formula	symmetry	system	method	remark	result
TiS₂	P6₃mc	-	PBE+D3(BJ)	-	density of states N(E) averaged over approximately E_F ± 0.2 eV 0.180 states/eV per atom
Sc₂WN₂O₂	P6̄m2	-	DFT (LDA)	-	density of states N(E) averaged over approximately E_F ± 0.2 eV 0.343 states/eV per atom
NiRhAsBi	P3m1	-	SCAN	-	density of states N(E) averaged over approximately E_F ± 0.2 eV 0.624 states/eV per atom; Fermi velocity averaged over the Fermi surface 5.298 10⁵ m/s
SiNi3	Pm-3m	on the lattice of PtNi3	WC	doubtful	density of states N(E) averaged over approximately E_F ± 0.2 eV 0.519 states/eV per atom